First-principles data

TaSiCSn [Pmm2]; PET-OMat-S (machine-learned potential) (remark: without LO-TO splitting); highest phonon wavenumber at q = 0 (without LO–TO splitting): 807 cm⁻¹
lanthanum cobalt oxide (LaCoO3) [Imma], FM ordering; PBE+U; net magnetization: 0.72 Bohr magnetons per atom; vs experiment: LaCoO3 (phase not stated): saturation moment per atom = 0.14 μB (film, 10 K, epitaxially strained on LSAT(111))